DFT results

## Sr2ZnCoO2Se2 in P3m1, No. 156
r²SCAN results
net magnetization: 0.00 μB/atom